Computed values

Q: What does r2SCAN+rVV10 give for the (112̄0)-oriented 180° wall in LiTaO₃ (R3c) (Y-wall, -3% biaxial strain in the plane normal to the polar axis)?
A: The mean bond length of Li (inside a domain) is 2.080 Å, the mean bond length of Ta (inside a domain) is 1.982 Å, the mean bond length of Li (at the wall) is 2.090 Å, the mean bond length of Ta (at the wall) is 1.975 Å, the mean bond length of Li (at the moving wall's transition state) is 2.054 Å and the mean bond length of Ta (at the moving wall's transition state) is 1.974 Å.